Computed values

Zn₂Cu₅Tb₂ (Cmc2₁), no spin by PBE => atomic volume 16.2 Å³ per atom
TiAgF₅ (Imma) by r²SCAN => atomic volume 17.2 Å³ per atom
YCoSi (P4/nmm) by r²SCAN => atomic volume 17.3 Å³ per atom
RbCrO3F (Cc) by r²SCAN => atomic volume 17.7 Å³ per atom